1. Y11Ni4In9 (space group #65): DFT-r2SCAN nearest neighbours (Y–Ni) 2.74 Å, nearest neighbours (Ni–In) 2.94 Å, nearest neighbours (Y–In) 3.13 Å